Calculated properties

crystal & space group & method & remark & E$_{mix}$ (ref. V$_{3}$Ge and V$_{3}$As, both Pm$\bar{3}$n) [meV atom⁻¹] \\
\hline
V$_{6}$GeAs & Pm$\bar{3}$ & HSE06 hybrid DFT & doubtful: it includes the strain energy of another functional's geometry & -9.844 \\